[ωB97M-V//r2SCAN+rVV10] a-Al2O3 with an areal fluorine density of 7.2×10¹⁴ cm⁻², reaction AlBr2* + F* + HBr(g) → AlBr3* + HF(g) at a top Al atom (originally bonded to 2 O and 2 F), surface area of 1.11 nm² per cell (remark: not checked against measurements; a state may be metastable; one patch of a glass that a learned potential made; the surface is metastable, as it has a lower form): reaction energy of the ligand's uptake = 1.50 eV
[HSE06-D3(BJ)//r2SCAN+rVV10] α-AlF3(01-12) with a single AlF3 ad-unit, reaction AlH2* + F* + SiH4(g) → AlH3* + SiH3F(g) at the added Al atom (originally bonded to 5 F), surface area of 1.92 nm² per cell (remark: not checked against measurements; a state may be metastable): reaction energy of the ligand's uptake = 1.11 eV
[HSE06-D3(BJ)//r2SCAN+rVV10] chlorinated m-HfO2(-111), Cl areal density 9.2 × 10¹⁴ cm⁻², reaction Hf(CH3CN)* + CH3CN(g) → Hf(CH3CN)2* at a top Hf atom (originally bonded to 4 O and 3 Cl), surface area of 1.31 nm² per cell (remark: not checked against measurements; a state may be metastable; includes the strain of a crowded layer; may include a rearrangement of the surface): reaction energy of the ligand's uptake = -0.53 eV